First-principles data

Task: estimate the HSE06 + Boltzmann transport with a constant mean free path result for Ta2Te3 [C2/m] (r2SCAN structure, axes b < c < a) (remark: not checked against measurements; without dispersion, so weakly bound layers or chains may lie too far apart).
Answer: transverse orbital magnetoresistance Δρ/ρ (averaged over three axes, with field times mean free path at 100 T nm) 1.5 %, transverse orbital magnetoresistance Δρ/ρ (averaged over three axes, with field times mean free path at 1000 T nm) 51 %, longitudinal orbital magnetoresistance Δρ/ρ (averaged over three axes, with field times mean free path at 100 T nm) 0.66 % and longitudinal orbital magnetoresistance Δρ/ρ (averaged over three axes, with field times mean free path at 1000 T nm) 18 %

Q: What does HSE06 + Boltzmann transport with a constant mean free path give for La2Al2I [P63/mmc] (r2SCAN structure) (remark: not checked against measurements; without dispersion, so weakly bound layers or chains may lie too far apart)?
A: The transverse orbital magnetoresistance Δρ/ρ (averaged over three axes, with field times mean free path at 100 T nm) is 0.51 %, the transverse orbital magnetoresistance Δρ/ρ (averaged over three axes, with field times mean free path at 1000 T nm) is 30 %, the longitudinal orbital magnetoresistance Δρ/ρ (averaged over three axes, with field times mean free path at 100 T nm) is 0.40 % and the longitudinal orbital magnetoresistance Δρ/ρ (averaged over three axes, with field times mean free path at 1000 T nm) is 12 %.

Task: estimate the LAK + Boltzmann transport with a constant mean free path result for Nb2PdS6 [C2/m] (r2SCAN structure, axes b < c < a) (remark: not checked against measurements; without dispersion, so weakly bound layers or chains may lie too far apart; its Fermi surface is small, so slight doping could change this greatly; it has a gap, or nearly one, in some functional, so may be no metal).
Answer: transverse orbital magnetoresistance Δρ/ρ (averaged over three axes, with field times mean free path at 100 T nm) 3.7 %, transverse orbital magnetoresistance Δρ/ρ (averaged over three axes, with field times mean free path at 1000 T nm) 97 %, longitudinal orbital magnetoresistance Δρ/ρ (averaged over three axes, with field times mean free path at 100 T nm) 2.4 % and longitudinal orbital magnetoresistance Δρ/ρ (averaged over three axes, with field times mean free path at 1000 T nm) 25 %

Q: What does PBEsol + Boltzmann transport with a constant mean free path give for Al3Ir [P63/mmc] (r2SCAN structure) (remark: not checked against measurements)?
A: The transverse orbital magnetoresistance Δρ/ρ (averaged over three axes, with field times mean free path at 100 T nm) is 0.55 %, the transverse orbital magnetoresistance Δρ/ρ (averaged over three axes, with field times mean free path at 1000 T nm) is 19 %, the longitudinal orbital magnetoresistance Δρ/ρ (averaged over three axes, with field times mean free path at 100 T nm) is 0.11 % and the longitudinal orbital magnetoresistance Δρ/ρ (averaged over three axes, with field times mean free path at 1000 T nm) is 4.2 %.